transition-state theory on rev-vdW-DF2//r2SCAN+rVV10 run on amorphous Si3N4 surface with 4.3 NH2 nm⁻² and 4.3 NH nm⁻², reaction [C6H4N3]* + Hf(NMe2)4 → NMe2* + [C6H4N3]Hf(NMe2)3 (Hf(NMe2)4 = tetrakis(dimethylamido)hafnium) at a full inhibitor layer of benzotriazole (bound by benzotriazole + NH2* → C6H4N3* + NH3; 3.4 per nm²), 1.16 nm² periodic slab, gas held at 10 Pa (remark: not checked against measurements; from a constrained structure, not a true saddle; its edge-sharing tetrahedra may be unusually reactive; one patch of a glass that a learned potential made; the slab has a lower form; with estimated vibrations) finished: Arrhenius parameter E_a for the rate constant from the adsorbed state at 250 °C = 3.33 eV, log10 of the rate constant from the adsorbed state in s⁻¹ at 250 °C = -23.5, log10 of the reaction probability at 250 °C = -37.8
transition-state theory on rev-vdW-DF2//r2SCAN+rVV10 run on clean (0001) facet of Ru, reaction Ru(EtCp)(dmpd) → C14H19Ru* + H* (by C-H scission; Ru(EtCp)(dmpd) = (2,4-dimethylpentadienyl)(ethylcyclopentadienyl)ruthenium) at a full inhibitor layer of pyridine (bound by pyridine → pyridine*; 2.5 per nm²), 1.57 nm² periodic slab, gas held at 10 Pa (remark: not checked against measurements; with estimated vibrations) finished: Arrhenius parameter E_a for the rate constant from the adsorbed state at 250 °C = 1.77 eV, log10 of the rate constant from the adsorbed state in s⁻¹ at 250 °C = -3.1, log10(k_−1/s⁻¹) for the reverse step at 250 °C = 8.7, log10 of the reaction probability at 250 °C = -15.8
transition-state theory on rev-vdW-DF2//r2SCAN+rVV10 run on amorphous SiO2 film surface with an areal OH density of 4.1/nm², reaction O-H* + Ru(PhEt)(Et-chd) → O-Ru(PhEt)(Et-chd·H)* (Ru(PhEt)(Et-chd) = (1-ethyl-1,4-cyclohexadiene)(ethylbenzene)ruthenium) at a full inhibitor layer of (dimethylamino)trimethylsilane (bound by SiMe3(NMe2) + H* → SiC3H9* + C2H7N; 2.8 per nm²), less one molecule per cell,, 1.45 nm² periodic slab, gas held at 10 Pa (remark: not checked against measurements; an unconfirmed saddle; one patch of a glass that a learned potential made; the slab has a lower form; with estimated vibrations) finished: Arrhenius parameter E_a for the rate constant from the adsorbed state at 250 °C = 1.09 eV, log10 of the rate constant from the adsorbed state in s⁻¹ at 250 °C = 2.4, log10(k_−1/s⁻¹) for the reverse step at 250 °C = 11.7, base-10 logarithm of the per-site forward rate in s⁻¹ at 250 °C, assuming no reverse reaction = -6.1
transition-state theory on rev-vdW-DF2//r2SCAN+rVV10 run on amorphous Al2O3 film surface with an areal OH density of 7.2/nm², reaction O-H* + MoO2Cl2 → O-MoO2Cl* + HCl at a full inhibitor layer of phenol (bound by phenol + OH* → C6H5O* + H2O; 3.6 per nm²), less one molecule per cell,, 1.11 nm² periodic slab, gas held at 10 Pa (remark: not checked against measurements; one patch of a glass that a learned potential made; the slab has a lower form; with estimated vibrations) finished: Arrhenius parameter E_a for the rate constant from the adsorbed state at 400 °C = 1.04 eV, log10 of the rate constant from the adsorbed state in s⁻¹ at 400 °C = 5.4, log10(k_−1/s⁻¹) for the reverse step at 400 °C = 10.0, log10 of the reaction probability at 400 °C = -4.9
transition-state theory on optB88-vdW//r2SCAN+rVV10 run on bare TiSi2 (C54) (001), reaction HfCl4 → HfCl3* + Cl* at a full inhibitor layer of 3-hexyne (bound by hexyne → C6H9* + H*; 2.6 per nm²), less one molecule per cell,, 1.57 nm² periodic slab, gas held at 10 Pa (remark: not checked against measurements; from a constrained structure, not a true saddle; the slab has a lower form; with estimated vibrations) finished: Arrhenius parameter E_a for the rate constant from the adsorbed state at 250 °C = 0.95 eV, log10 of the rate constant from the adsorbed state in s⁻¹ at 250 °C = 4.0, log10(k_−1/s⁻¹) for the reverse step at 250 °C = 8.6, base-10 logarithm of the per-site forward rate in s⁻¹ at 250 °C, assuming no reverse reaction = 3.7
transition-state theory on r2SCAN+rVV10 run on clean TiN (100) facet, reaction AlMe2(OiPr) → C5H12AlO* + H* (by C-H scission, on the surface's metal atoms; AlMe2(OiPr) = isopropoxodimethylaluminium), 1.16 nm² periodic slab, gas held at 10 Pa (remark: this method missed its lab check on sticking probabilities) finished: Arrhenius parameter E_a for the rate constant from the adsorbed state at 250 °C = 1.81 eV, log10 of the pre-exponential factor for the reaction from the adsorbed state in s⁻¹ at 250 °C = 12.6, log10 of the rate constant from the adsorbed state in s⁻¹ at 250 °C = -4.8, log10(k_−1/s⁻¹) for the reverse step at 250 °C = 4.6, log10 of the reaction probability at 250 °C = 0.0
transition-state theory on optB88-vdW//r2SCAN+rVV10 run on amorphous HfO2 film surface with an areal OH density of 6.7/nm², reaction O-H* + MoO2Cl2 → O-MoO2Cl* + HCl at a full inhibitor layer of aniline (bound by aniline + OH* → C6H6N* + H2O; 4.2 per nm²), less one molecule per cell,, 1.19 nm² periodic slab, gas held at 10 Pa (remark: not checked against measurements; a higher saddle may lie on the way; one patch of a glass that a learned potential made; with estimated vibrations) finished: Arrhenius parameter E_a for the rate constant from the adsorbed state at 400 °C = 1.05 eV, log10 of the rate constant from the adsorbed state in s⁻¹ at 400 °C = 5.3, log10 of the reaction probability at 400 °C = -4.5
transition-state theory on rev-vdW-DF2//r2SCAN+rVV10 run on clean (110) facet of Mo, reaction Ru(dmpd)2 → C14H21Ru* + H* (by C-H scission; Ru(dmpd)2 = bis(2,4-dimethylpentadienyl)ruthenium), 1.12 nm² periodic slab, gas held at 10 Pa (remark: this method missed its lab check on sticking probabilities; the adsorbed molecule has a nearly broken bond) finished: Arrhenius parameter E_a for the rate constant from the adsorbed state at 250 °C = 0.19 eV, log10 of the rate constant from the adsorbed state in s⁻¹ at 250 °C = 11.5
transition-state theory on r2SCAN+rVV10 run on clean (110) facet of W, reaction C3H9Si* + H2O → C3H10Si + OH* at a full inhibitor layer of chlorotrimethylsilane (bound by SiMe3Cl → SiC3H9* + Cl*; 2.0 per nm²), 1.48 nm² periodic slab, gas held at 10 Pa (remark: this method missed its lab check on layers' densities and losses; includes a rearrangement of the surface; the products lie above the transition state) finished: Arrhenius parameter E_a for the rate constant from the adsorbed state at 250 °C = 0.23 eV, log10 of the pre-exponential factor for the reaction from the adsorbed state in s⁻¹ at 250 °C = 12.6, log10 of the rate constant from the adsorbed state in s⁻¹ at 250 °C = 10.4
transition-state theory on rev-vdW-DF2//r2SCAN+rVV10 run on bare Cu(111), reaction RuO4 → RuO3* + O* at a full inhibitor layer of trichloro(propyl)silane (bound by Si(nPr)Cl3 → SiC3H7Cl2* + Cl*; 2.0 per nm²), 1.48 nm² cell, gas at 10 Pa (remark: not checked against measurements; from a constrained structure, not a true saddle; the inhibitors move aside, over an unknown barrier; the rate leaves out the wait in a deeper state, so may be far too fast; the top may be a constrained point on the way into the layer; with estimated vibrations) finished: Arrhenius parameter E_a for the rate constant from the adsorbed state at 250 °C = 0.35 eV, log10 of the rate constant from the adsorbed state in s⁻¹ at 250 °C = 8.7, log10(k_−1/s⁻¹) for the reverse step at 250 °C = -14.6, log10 of the reaction probability at 250 °C = -2.7
transition-state theory on optB88-vdW//r2SCAN+rVV10 run on amorphous InGaZnO4 film surface with an areal OH density of 6.9/nm², reaction OH* + BuSH → SBu* + H2O (BuSH = butanethiol), 1.16 nm² periodic slab, gas held at 10 Pa (remark: r2SCAN+rVV10 missed its lab check on sticking probabilities; one patch of a glass that a learned potential made; the slab has a lower form) finished: Arrhenius parameter E_a for the rate constant from the adsorbed state at 250 °C = 0.28 eV, log10 of the rate constant from the adsorbed state in s⁻¹ at 250 °C = 9.9, log10 of the reaction probability at 250 °C = -0.2
transition-state theory on ωB97M-V//r2SCAN+rVV10 run on amorphous TiO2 film surface with an areal OH density of 4.1/nm², reaction O-H* + Ru(tmm)(CO)3 → O-Ru(CO)3(tmm·H)* (Ru(tmm)(CO)3 = tricarbonyl(trimethylenemethane)ruthenium) at a full inhibitor layer of acetic acid (bound by AcOH + OH* → C2H3O2* + H2O; 4.1 per nm²), less one molecule per cell,, 1.46 nm² periodic slab, gas held at 10 Pa (remark: not checked against measurements; one patch of a glass that a learned potential made; with estimated vibrations) finished: Arrhenius parameter E_a for the rate constant from the adsorbed state at 250 °C = 1.24 eV, log10 of the rate constant from the adsorbed state in s⁻¹ at 250 °C = 0.5, log10(k_−1/s⁻¹) for the reverse step at 250 °C = -2.0, base-10 logarithm of the per-site forward rate in s⁻¹ at 250 °C, assuming no reverse reaction = -6.0
transition-state theory on HSE06-D3(BJ)//r2SCAN+rVV10 run on a-Si2N2O with mixed termination (1.7 NH2 + 3.4 OH + 3.4 NH per nm²), reaction O-H* + B2H6 → O-BH2* + BH3* + H2 (with further changes of bonds), 1.18 nm² periodic slab, gas held at 10 Pa (remark: r2SCAN+rVV10 missed its lab check on sticking probabilities; a lower path may exist; its edge-sharing tetrahedra may be unusually reactive; one patch of a glass that a learned potential made; other bonds change too; the slab has a lower form) finished: Arrhenius parameter E_a for the rate constant from the adsorbed state at 250 °C = 0.81 eV, log10 of the rate constant from the adsorbed state in s⁻¹ at 250 °C = 3.6, log10(k_−1/s⁻¹) for the reverse step at 250 °C = 5.2, log10 of the reaction probability at 250 °C = -8.3
transition-state theory on rev-vdW-DF2//r2SCAN+rVV10 run on H-terminated Si(100)-(2×1), one H per surface dimer atom, reaction Si-H* + HfCp2Me2 → Si-Hf(C5H5)2Me* + CH4 (HfCp2Me2 = bis(cyclopentadienyl)dimethylhafnium), 1.18 nm² periodic slab, gas held at 10 Pa (remark: this method missed its lab check on sticking probabilities) finished: Arrhenius parameter E_a for the rate constant from the adsorbed state at 250 °C = 0.89 eV, log10 of the rate constant from the adsorbed state in s⁻¹ at 250 °C = 2.7, log10(k_−1/s⁻¹) for the reverse step at 250 °C = -5.3, log10 of the reaction probability at 250 °C = -10.9
transition-state theory on optB88-vdW//r2SCAN+rVV10 run on amorphous MoO3 with 4.1 OH/nm² (model of the native oxide on Mo), reaction O-H* + MoO2Cl2 → O-MoO2Cl* + HCl at a full inhibitor layer of 3-hexyne (bound by hexyne + H* → C6H11*; 2.7 per nm²), less one molecule per cell,, 1.46 nm² periodic slab, gas held at 10 Pa (remark: not checked against measurements; from a constrained structure, not a true saddle; one patch of a glass that a learned potential made; the products lie above the transition state; with estimated vibrations) finished: Arrhenius parameter E_a for the rate constant from the adsorbed state at 400 °C = 0.72 eV, log10 of the rate constant from the adsorbed state in s⁻¹ at 400 °C = 7.9, log10 of the reaction probability at 400 °C = -4.8